1. B₅Br₃O₆ (R3̄c): HSE06 formation enthalpy -1.90 eV per atom
2. Ag₄Ga₂Mg₅ (Pbam): r²SCAN magnetic moment 0.00 μB/atom
3. Al₃₆Au₁₇Pd (P4/mmm): r²SCAN calculated E_gap 0.00 eV
4. CuO₄Pr₂ (Cmce): HSE06 (remark: 4f levels left out) calculated direct gap E_g^dir 3.53 eV
5. Cs2NiPt3Ge4 (C222): PBEsol bulk modulus K 40 GPa
6. (011̄5) Au₇Bi₆CoSb₁₀ surface (R3̄), no spin: r²SCAN surface energy per unit area 0.54 J/m2
7. Cs₂PtTe₂ (C2/m): r2SCAN+rVV10 magnetic moment 0.00 μB/atom
8. LaO₆Ra₂Sb (Fm3̄m): G0W0 from r2SCAN quasi-particle gap from single-shot GW 5.99 eV
9. Ge₃Mg₃O₁₂V₂ (C2/c), ion: Cu, by: interstitial, directions: 1: r2SCAN+U (on a learned potential's structures, which DFT didn't relax again where its forces were small, with any size correction from that potential's own relaxations) (remark: here with no correction for the supercell's size) migration energy E_m of Cu_i along the easiest route 0.7 eV
10. Cs₂Mg₃Te₄ (Ibam): r2SCAN+rVV10 mass density 4.19 g/cm³, energy above the convex hull of competing phases -55 meV per atom, cohesive energy per atom 3.12 eV per atom
11. CeLa₂N₄Th (P2/m): r²SCAN bulk modulus K 139 GPa
12. (001) BaGeOs₂Sc₄Sn surface (P4/nmm): r²SCAN E_vac − E_F 1.98 eV